{"formula": "ordered Cd0.25Zn0.75S0.625Te0.375", "sg": "P3m1", "case": "S_Te× center (site 1 of 3), 48-atom supercell", "xc": "HSE06", "calculated widest gap near the Fermi level [eV]": 0.541, "calculated gap between filled and empty levels [eV]": 0.541}
{"formula": "intermetallic TiV2Mn", "sg": "Immm", "xc": "vdW-DF", "density of states within about 0.4 eV of the Fermi level [states/eV per atom]": 1.127}
{"formula": "Heusler ZrRu2Sn", "case": "Ru_Sn× center, 32-atom supercell, referenced to the pure elements", "xc": "rev-vdW-DF2", "remark": "doubtful: it includes the strain energy of another functional's geometry", "defect formation energy [eV]": 3.1}
{"formula": "PtSnS", "sg": "Pca21", "case": "(100) surface, 6.1 Å film", "xc": "HSE12", "ionization energy [eV]": 6.1}